With PBEsol, we obtain for Sr<sub>2</sub>PtH<sub>4</sub> (strontium platinum hydride) [I4/mmm] a resistivity at 300 K of a square wire 8 nm wide of 53.5 μΩ cm.
Calculations on ScInS<sub>2</sub>Cl<sub>2</sub> [Pmm2] with r2SCAN+rVV10 yield a formation energy of -1.7 eV/atom.
With PBEsol, we obtain for the Y-Be compound YBe<sub>2</sub> [Fd-3m] a mean linear thermal expansion at 300 K in the full quasi-harmonic approximation by PBEsol of 18.7 10⁻⁶/K and a share of the other modes' expansion at 300 K that stiffening modes cancel, by PBEsol of 0.0 %.
With PBEsol, we obtain for BaPtSi (barium platinum silicide) [P2<sub>1</sub>3] a phonon-limited resistivity at 300 K of 34 μΩ cm.
Calculations on HfSiAs [P4/nmm] with r²SCAN yield a phonon-limited resistivity at 300 K along the best direction in r2SCAN of 13.38 μΩ cm, a ratio of the highest to the lowest resistivity by direction in r2SCAN of 5.02, a phonon-limited resistivity at 77 K by Ziman's formula of 2.45 μΩ cm, a rise of the phonon-limited resistivity with temperature at 300 K in r2SCAN of 0.38 % per K, a Drude lifetime of the electrons at 300 K in r2SCAN of 9.9 fs and a plasma energy in r2SCAN of 5.20 eV.
With r2SCAN+rVV10, we obtain for KAgMgTe<sub>2</sub> (potassium silver magnesium telluride) [I-4m2] a lattice thermal conductivity in its worst direction at 300 K by the Boltzmann equation in r2SCAN of 0.49 W/(m K), a share of the lattice thermal conductivity that is tunnelling between modes at 300 K by the Boltzmann equation in r2SCAN of 10 %, a ratio of the best direction's lattice thermal conductivity to the worst's at 300 K by the Boltzmann equation in r2SCAN of 1.73, a free path beyond which half of the heat is carried at 300 K by the Boltzmann equation in r2SCAN of 8.7 nm, a mean lattice thermal conductivity with one isotope of each element at 300 K by the Boltzmann equation in r2SCAN of 0.74 W/(m K) and a share of the heat-carrying phonons' scattering that is by four-phonon collisions at 300 K by the Boltzmann equation in r2SCAN of 26 %.
With HSE06, we obtain for KGe<sub>2</sub>SiP<sub>3</sub> [Pmc2<sub>1</sub>] a computed band gap of 2.2 eV.
With r²SCAN, we obtain for Nb<sub>3</sub>Te (niobium telluride) [Pm-3n] a lowest plasma frequency of any direction of 4.64 eV, a highest plasma frequency of any direction of 4.64 eV, a root-mean-square Fermi velocity of 5.52 10⁵ m/s, a resistivity times mean free path of 12.9 10⁻¹⁶ Ω m², a resistivity times mean free path, along the best axis of 12.9 10⁻¹⁶ Ω m² and a resistivity times mean free path, along the worst axis of 12.9 10⁻¹⁶ Ω m².